Computed values

1. oxidation of the Ge–Si bond in the SiGe cluster model GeH2F-SiH3 by HO2⁻ in water, explicit solvation by 3 extra waters, 1 molar etchant, oxidation in more than one elementary step: ωB97M-V/C-PCM//B3LYP-D4 (remark: this method missed its lab check; no saddle was found, so a constrained structure stands in for it) Gibbs energy of the third transition state relative to the separated reactants (Ge-Si breaks, 25 °C) -18.9 kJ/mol
2. aqueous-phase H3PO4 attack that cleaves the Ti–O bond of the Ti-silicate model cluster Ti(OSiH3)2(OH)-OSiH3, explicit solvation by 3 further H2O, 1 mol dm⁻³ etchant, mechanism in which the metal first coordinates the new ligand: PBE0-D3(BJ)/SMD//B3LYP-D4 (remark: this method missed its lab check; no saddle was found, so a constrained structure stands in for it; includes the metal's uptake of water; the metal may hold too few waters; forms with a further bridge, which can be much lower, were left out) Gibbs energy of the third transition state relative to the separated reactants (Ti-O breaks, 25 °C) 15.0 kJ/mol